DFT results

SiO2 (P6322), -1.2% biaxial strain in the (0001) plane; SevenNet-0+D3(BJ) (machine-learned potential); total energy per atom referenced to zero strain 0.928 meV per atom; mean in-plane normal stress in the tension-positive convention -0.805 GPa
orthorhombic Sn<sub>2</sub>Si<sub>3</sub>Ge<sub>5</sub> (Imm2), -1.5% axial strain in the [010] direction; DFT-LDA; total energy per atom referenced to zero strain 2.184 meV per atom; uniaxial tensile stress (negative in compression) -2.050 GPa
ZrAl3-type Pd3Tl (I4/mmm), +1.5% biaxial strain in the (110) plane; MS2; total energy per atom referenced to zero strain 4.429 meV per atom; mean in-plane normal stress in the tension-positive convention 2.987 GPa
tetragonal Ba<sub>2</sub>ZrTiO<sub>6</sub> (P4/mmm), +1% axial strain in the [001] direction; DFT (PBEsol); total energy per atom referenced to zero strain 1.058 meV per atom; uniaxial tensile stress (negative in compression) 2.642 GPa
tetragonal Fe (I4/mmm), +2.4% axial strain in the [001] direction; EAM (force field) (remark: doubtful); total energy per atom referenced to zero strain 1.173 meV per atom; uniaxial tensile stress (negative in compression) 1.389 GPa
orthorhombic AuAgGa<sub>4</sub> (Pmn2<sub>1</sub>), biaxial ε<sub>∥</sub> = +1.6%, (010) plane; PET-OMAD-S (machine-learned potential) (remark: doubtful: it relaxed to a cell whose proportions differ from the given one's by over 8%); total energy per atom referenced to zero strain 1.790 meV per atom; mean in-plane normal stress in the tension-positive convention 1.044 GPa
tetragonal TlSbO<sub>2</sub> (P4mm), biaxial ε<sub>∥</sub> = -1.5%, (001) plane; PBEsol+D3(BJ); total energy per atom referenced to zero strain 4.597 meV per atom; mean in-plane normal stress in the tension-positive convention -2.889 GPa
In5Sn (R32), +2% biaxial strain in the (0001) plane, other dimensions held; PBE+SOC (remark: doubtful); total energy per atom referenced to zero strain 4.816 meV per atom
rhombohedral CdCl<sub>2</sub> (R-3m), [1-100], [0001] shear strain component = +1.5%; optB88-vdW; total energy per atom referenced to zero strain 0.128 meV per atom; σ<sub>shear</sub> 0.108 GPa
cubic perovskite SrNbO<sub>3</sub>, -1.5% strain along the [110] axis, no transverse cell relaxation; DFT-LDA; total energy per atom referenced to zero strain 2.734 meV per atom; uniaxial tensile stress (negative in compression) -4.811 GPa
diamond (C), +4.5% axial strain in the [001] direction; DFT (r2SCAN); total energy per atom referenced to zero strain 37.16 meV per atom; uniaxial tensile stress (negative in compression) 46.89 GPa
trigonal Mo<sub>4</sub>SeTe<sub>7</sub> (P3m1), biaxial ε<sub>∥</sub> = +1.5%, (0001) plane; DFT-LDA; total energy per atom referenced to zero strain 5.693 meV per atom; mean in-plane normal stress in the tension-positive convention 2.475 GPa
InAl2As3 (P3m1), -3% biaxial strain in the (0001) plane, other dimensions held; MACE-MPA-0 (machine-learned potential); total energy per atom referenced to zero strain 25.07 meV per atom; mean in-plane normal stress in the tension-positive convention -5.719 GPa
MoSSe (P-6m2), -2.4% uniaxial strain along [1-100], other dimensions held; PBE+D3(BJ); total energy per atom referenced to zero strain 7.611 meV per atom; uniaxial tensile stress (negative in compression) -5.433 GPa
orthorhombic Pb<sub>2</sub>TiSnO<sub>6</sub> (Pmm2), biaxial ε<sub>∥</sub> = +1%, (100) plane; DFT (PBEsol); total energy per atom referenced to zero strain 1.449 meV per atom; mean in-plane normal stress in the tension-positive convention 2.011 GPa
InGa3N4 (Cm), +1.5% biaxial strain in the (100) plane; PET-OMAD-S+D3(BJ) (machine-learned potential); total energy per atom referenced to zero strain 6.056 meV per atom; mean in-plane normal stress in the tension-positive convention 5.174 GPa
rhombohedral WMo<sub>6</sub> (R-3), biaxial ε<sub>∥</sub> = -2%, (0001) plane; EAM (force field); total energy per atom referenced to zero strain 18.05 meV per atom; mean in-plane normal stress in the tension-positive convention -9.276 GPa
cubic GeSi<sub>7</sub> (P-43m), +1% axial strain in the [111] direction; Tersoff (force field); total energy per atom referenced to zero strain 1.051 meV per atom; uniaxial tensile stress (negative in compression) 1.665 GPa
SnSi5C6 (P3m1), +4.5% uniaxial strain along [0001], other dimensions held; MACE-MPA-0 (machine-learned potential); total energy per atom referenced to zero strain 29.49 meV per atom; uniaxial tensile stress (negative in compression) 17.41 GPa
rhombohedral Hf<sub>5</sub>Al<sub>2</sub>C<sub>3</sub> (R-3m), biaxial ε<sub>∥</sub> = +1%, (0001) plane; PET-OMAD-S (machine-learned potential); total energy per atom referenced to zero strain 2.909 meV per atom; mean in-plane normal stress in the tension-positive convention 2.990 GPa
VCl3, sheet, +3% biaxial strain in its plane; PET-OMat-S (machine-learned potential); total energy per atom referenced to zero strain 8.331 meV per atom; average in-plane stress σ<sub>2D</sub> (+ tensile, − compressive) 1.062 N/m
In3GaO6 (R3), -1.2% uniaxial strain along [0001]; DFT (PBE); total energy per atom referenced to zero strain 1.110 meV per atom; uniaxial tensile stress (negative in compression) -2.033 GPa
cubic MgZnSc<sub>4</sub>O<sub>8</sub> (F-43m), +1.2% axial strain in the [001] direction; SevenNet-l3i5 (machine-learned potential); total energy per atom referenced to zero strain 0.762 meV per atom; uniaxial tensile stress (negative in compression) 1.680 GPa
HfTiO4 (Cm), +1% biaxial strain in the (010) plane; MACE-MPA-0 (machine-learned potential); total energy per atom referenced to zero strain 2.314 meV per atom; mean in-plane normal stress in the tension-positive convention 2.670 GPa
tetragonal KMgAs (P4/nmm), biaxial ε<sub>∥</sub> = +1.5%, (100) plane; PW91; total energy per atom referenced to zero strain 2.341 meV per atom; mean in-plane normal stress in the tension-positive convention 0.887 GPa
Ni3Al4 (C2/m), -0.5% uniaxial strain along [010]; MEAM (force field) (remark: doubtful: it relaxed to a cell whose proportions differ from the given one's by over 8%); total energy per atom referenced to zero strain 0.130 meV per atom; uniaxial tensile stress (negative in compression) -0.587 GPa
monoclinic HfNb<sub>2</sub>TiC<sub>4</sub> (C2/m), biaxial ε<sub>∥</sub> = +1.2%, (001) plane; MACE-MPA-0 (machine-learned potential); total energy per atom referenced to zero strain 6.234 meV per atom; mean in-plane normal stress in the tension-positive convention 7.167 GPa
zinc-blende AlP, biaxial ε<sub>∥</sub> = +0.75%, (001) plane; RPBE; total energy per atom referenced to zero strain 0.899 meV per atom; mean in-plane normal stress in the tension-positive convention 0.924 GPa
t-ZrO<sub>2</sub>, biaxial ε<sub>∥</sub> = -2.4%, (110) plane; rigid-ion Morse (force field) (remark: doubtful); total energy per atom referenced to zero strain 31.28 meV per atom; mean in-plane normal stress in the tension-positive convention -19.76 GPa
trigonal InGa<sub>3</sub>Se<sub>3</sub>S (P3m1), biaxial ε<sub>∥</sub> = +2%, (0001) plane; PET-OMat-S+D3(BJ) (machine-learned potential); total energy per atom referenced to zero strain 6.166 meV per atom; mean in-plane normal stress in the tension-positive convention 1.917 GPa
CaMg2Sb2 (P-3m1), +2.4% uniaxial strain along [1-100]; MACE-MPA-0+D3(BJ) (machine-learned potential); total energy per atom referenced to zero strain 3.074 meV per atom; uniaxial tensile stress (negative in compression) 1.484 GPa
orthorhombic CsSnBr<sub>2</sub>I (Amm2), -1% axial strain in the [001] direction; PBE+D3(BJ); total energy per atom referenced to zero strain 0.302 meV per atom; uniaxial tensile stress (negative in compression) -0.234 GPa